VPt3 in contact with CdSe(000-1) was studied in r2SCAN with HSE06 band edges (remark: this method failed its lab check), where its n-type SBH equals 0.67 eV and its p-type SBH equals 0.75 eV.
P21/m HfTe3(001) on Fm-3m CaTe(100) was studied in r2SCAN+rVV10 with HSE06 band edges (remark: this method failed a lab check: a barrier's change between two metals on one substrate), where its n-type SBH equals 2.13 eV and its p-type SBH equals -0.10 eV.
Within r2SCAN with hybrid band edges, 4H-SiC with an amorphous P0.6Ga0.4O2.1 overlayer (remark: a learned potential made the glass; this method failed a lab check: barrier for electrons) is found to have a ΔE_c (P0.6Ga0.4O2.1 minus 4H-SiC) of 2.474 eV.
Pd2Si in contact with AlAs(110) was studied in r2SCAN with HSE06 band edges (remark: this method failed a lab check: a barrier's change between two contacts on one III–V crystal; this method failed a lab check: a barrier's change between two nitrides or other such compounds on Si or Ge), where its n-type SBH equals 1.03 eV and its p-type SBH equals 0.97 eV.
Ta2N(11-2-1) (P-31m) on a La2O2Se(0001) (P-3m1) substrate was studied in r2SCAN+rVV10 with HSE06 band edges (remark: this method failed a lab check: a barrier's change between two metals on one substrate), where its n-type SBH equals 0.55 eV and its p-type SBH equals 2.72 eV.
As measured, Re on SiC (6H) has a Schottky barrier for electrons of 0.8 eV (single crystal, (0001) face, 298 K, n-type, Si-face, XPS). Within r2SCAN with HSE06 band edges, Re in contact with 6H-SiC(0001) (remark: this method failed its lab check) is found to have an n-type SBH of 1.34 eV and a p-type SBH of 1.57 eV.
Mg in contact with O-terminated diamond(111) was studied in r2SCAN with HSE06 band edges (remark: this method failed its lab check), where its n-type SBH equals 4.20 eV and its p-type SBH equals 1.09 eV.
Within r2SCAN with HSE06 band edges, ScCu in contact with InGaAs2(110) (remark: this method failed its lab check) is found to have an n-type SBH of -0.16 eV and a p-type SBH of 0.67 eV.